Calculated properties

formula & space group & system & method & result \\
\hline
AgSn2Se3 & Immm & (010) surface, 5.7 Å film & DFT (r2SCAN) & ⟨d$_{NN}$⟩ 2.733 Å; film thickness (nucleus to nucleus) 3.676 Å; closest atom–atom distance 2.687 Å \\
MgBiS$_{2}$Br & - & thin film exposing the (100) face, about 13 Å thick (on the ordered crystal's own axes), with La for the outermost Bi & DFT-PBEsol & ⟨d$_{NN}$⟩ 2.561 Å; distance between the outermost atomic planes 10.84 Å; substituent–host nearest-neighbor distance in the film 2.592 Å \\